Calculated properties

According to r2SCAN, LaMg5Ag2 (Immm, #71) has a superconducting temperature at other mu star (0.10) of 0.34 K and a superconducting temperature at other mu star (0.16) of 0.00 K.